Calculated properties

B2 MgAu by DFT-r2SCAN => mean Bader basin volume (Mg) 5.7 Å³, mean Bader basin volume (Au) 29.3 Å³
C$_{15}$H$_{11}$CuN$_{11}$ [P-1, no. 2] by r2SCAN+rVV10 => mean Bader basin volume (Cu) 9.9 Å³, mean Bader basin volume (C) 9.9 Å³, mean Bader basin volume (N) 13.9 Å³, mean Bader basin volume (H) 6.0 Å³
MgInGa$_6$ [P4/mmm, no. 123] by DFT-r2SCAN => mean Bader basin volume (Mg) 6.5 Å³, mean Bader basin volume (In) 21.0 Å³, mean Bader basin volume (Ga) 20.8 Å³
Mg$_3$Ag$_4$Ga$_2$ [C2/m, no. 12] by DFT-r2SCAN => mean Bader basin volume (Mg) 6.3 Å³, mean Bader basin volume (Ag) 25.8 Å³, mean Bader basin volume (Ga) 19.3 Å³
YScO2S [P4mm] by DFT-r2SCAN => mean Bader basin volume (Y) 13.6 Å³, mean Bader basin volume (Sc) 9.5 Å³, mean Bader basin volume (O) 14.3 Å³, mean Bader basin volume (S) 33.4 Å³
TlPdPS$_4$ [I4/mcm, no. 140] by r2SCAN+rVV10 => mean Bader basin volume (Tl) 30.4 Å³, mean Bader basin volume (Pd) 23.1 Å³, mean Bader basin volume (P) 10.5 Å³, mean Bader basin volume (S) 28.4 Å³
BaPt4Ga2 [P42/mnm] by DFT-r2SCAN => mean Bader basin volume (Ba) 22.5 Å³, mean Bader basin volume (Pt) 20.2 Å³, mean Bader basin volume (Ga) 12.7 Å³
Sr$_2$InS$_4$ [P-1, no. 2] by r2SCAN+rVV10 => mean Bader basin volume (Sr) 18.9 Å³, mean Bader basin volume (In) 17.6 Å³, mean Bader basin volume (S) 30.1 Å³
Ta$_3$W [R-3m, no. 166] by DFT-r2SCAN => mean Bader basin volume (Ta) 16.6 Å³, mean Bader basin volume (W) 19.7 Å³
Ba$_6$Ge$_2$NH [P2$_1$/c, no. 14] by r2SCAN+rVV10 => mean Bader basin volume (Ba) 30.9 Å³, mean Bader basin volume (Ge) 51.4 Å³, mean Bader basin volume (N) 18.5 Å³, mean Bader basin volume (H) 13.8 Å³
CuZnP [P3m1, no. 156] by DFT-r2SCAN => mean Bader basin volume (Cu) 12.5 Å³, mean Bader basin volume (Zn) 13.5 Å³, mean Bader basin volume (P) 20.5 Å³
Pd$_8$TeSe$_2$ [C2/m, no. 12] by DFT-r2SCAN => mean Bader basin volume (Pd) 16.3 Å³, mean Bader basin volume (Te) 18.8 Å³, mean Bader basin volume (Se) 16.2 Å³